{"compound": "the 180° domain wall on (21-30) in wurtzite ZnO", "system": "an IDB* with a kink every 2½ cells, whose step moves those kinks, at -1% biaxial strain across the polar axis", "method": "r²SCAN+rVV10", "avg. Zn bond length, mid-domain [Å]": 1.960, "mean bond length dav of Zn in the domain-wall layer [Å]": 1.958, "average Zn bond length in the activated state for wall propagation [Å]": 1.955}
{"compound": "180° wall between polar domains on the (11-20) plane of wurtzite ZnSe", "system": "armchair inversion domain boundary, +3% biaxial strain perpendicular to the c axis", "method": "r²SCAN+rVV10", "avg. Zn bond length, mid-domain [Å]": 2.479, "mean bond length dav of Zn in the domain-wall layer [Å]": 2.484, "average Zn bond length in the activated state for wall propagation [Å]": 2.473}
{"compound": "the 180° domain wall on (10-10) in wurtzite ZnS", "system": "the zigzag inversion boundary IDB*", "method": "r²SCAN+rVV10", "avg. Zn bond length, mid-domain [Å]": 2.326, "mean bond length dav of Zn in the domain-wall layer [Å]": 2.323, "average Zn bond length in the activated state for wall propagation [Å]": 2.306}